Formula, Symmetry, System, Functional, Remark, Result
IGZO (InGaZnO4), "P2/m, no. 10", "Mg at an interstitial site (Mg_i), cation-ordered structure, lowest-energy configuration along the migration path", HSE06 hybrid DFT, not checked against measurements, "relaxation volume (charge +2, Fermi level at the valence band top) 20.6 Å³; relaxation volume (charge +2, Fermi level at the conduction band bottom) 27.9 Å³"
amorphous InGaO_x (In/Ga = 2/1), -, "In atom (with a share of the trapped electrons; neighbours O at 2.14, 2.19, 2.31 and 2.36 Å; nearest metal In at 2.84 Å; 1.7 Å from the defect) at an O vacancy (charge 0; the missing O was bonded to 2 In and 1 Ga; nearest metals In at 1.7 Å, In at 1.7 Å, Ga at 2.6 Å, Ga at 3.1 Å and Ga at 3.3 Å)", r2SCAN meta-GGA, not checked against measurements; a learned potential made the glass; it may ionize in a larger cell; with the core hole its sign may differ, initial-state In 1s binding-energy shift (relative to its element's mean in the defect-free film) 0.01 eV; initial-state In 1s binding-energy shift (relative to the same atom without the defect) 0.14 eV
gas-phase ion-pair process e⁻ + Hf(SH)2 → Hf(SH)⁺ + SH⁻ + e⁻, -, -, ωB97M-V//ωB97X-D3(BJ), not checked against measurements; spin-contaminated, thermochemical threshold energy at 0 K 8.49 eV
"initially bare Pt(111), after adsorbing 11.2 I per nm²", -, "reaction I(g) → I(surface), 0.80 nm² cell", r²SCAN+rVV10, "this method missed its lab check; a rebuilt layer, which a real surface needn't reach; r2SCAN+rVV10's magnetism here may be an artefact", mean reaction energy (from zero up to this coverage) -2.14 eV
Co on the Si site at the Σ11 (113)[1-10] symmetric tilt grain boundary of fluorite-structured CoSi2, -, solute coverage 2.13 atoms/nm², r2SCAN meta-GGA, -, "shortest Co-Si distance 2.13 Å; shortest Co-Co distance 2.32 Å; expansion normal to the boundary, relative to the clean one -0.03 Å"
c-[CH(O)CHCH2CHCHCH]* + O* → c-[CCH(O)CHCHCHCH2]* + OH* on Rh(211), -, -, optB88-vdW//rev-vdW-DF2, the same calculation in rev-vdW-DF2 missed its lab check, activation barrier from the separately adsorbed reactants 1.13 eV
the gas-phase dissociation MnOF → MnF + O, -, -, r²SCAN-D4//ωB97X-D3(BJ), not checked against measurements, bond dissociation energy at 0 K 4.28 eV
bare Ru(0001), -, "reaction [C6H5N]H* + HfCp(NMe2)3 → [C6H5N]Hf(C5H5)(NMe2)2* + HNMe2 (HfCp(NMe2)3 = (cyclopentadienyl)tris(dimethylamido)hafnium) at a full inhibitor layer of aniline (bound by aniline → C6H6N* + ½ H2; 1.9 per nm²), 1.57 nm² cell", rev-vdW-DF2//r²SCAN+rVV10, not checked against measurements, transition-state energy (relative to the separated reactants) -0.12 eV; activation barrier (from the adsorbed state) 0.82 eV; reaction energy (from the separated reactants to the adsorbed products) -0.62 eV; reaction energy (from the separated reactants to the separated products) -0.58 eV
cluster of 3 Mo atoms on TiN(111) where the next N layer is replaced in full by NH, -, no chemical reaction with the support, RPBE, the same calculation in r2SCAN+rVV10 missed its lab check; rests on an intact structure that is metastable against reacting with the surface; an idealized termination, energy of the heaped or upright form less the flat-lying form -1.04 eV
Si2H6(ads) → SiH3SiH2(ads) + H(ads) on CoSi(100) with mixed Co/Si termination, -, -, rev-vdW-DF2, "the barrier may be too low, as DFT didn't follow the whole path; it probably has a faster way to split", Si-H distance in the transition state (breaking bond) 2.62 Å; magnitude of the transition state's imaginary frequency (rigid slab) 345 cm-1; net Bader charge on the adsorbate in the transition state -0.09 e; zero-point correction to the forward barrier -0.06 eV
diamond (carbon), -, "Cl at an interstitial site (Cl_i), defects of charge +1 at 1 × 10²⁰ cm⁻³, no scattering by free electrons or holes", r²SCAN + T-matrix and Boltzmann transport, this method missed its lab check on dopants that give free carriers, "lattice thermal conductivity at 300 K (with only the defect's force-constant change, as if it had no mass) 536 W/(m K)"
HF2⁻-mediated Si–Ge bond scission in the SiGe model cluster SiH(GeH3)F-GeH3 in water, -, "associative attack at 1 molar etchant, with 3 more water molecules included explicitly", r²SCAN-D4/SMD//B3LYP-D4, "this method missed its lab check; rough, as its top isn't a saddle; B3LYP-D4 and ωB97M-V disagree, so the saddle may be misplaced; ωB97M-V's barriers for Ge and SiGe are far above those from measured etch rates", "Gibbs energy barrier at 25 °C (largest rise from the reactants or any minimum reached first) 48.3 kJ/mol; log10 of the Eyring rate per bond in s⁻¹ (25 °C, 1 mol/L of etchant) 4.3"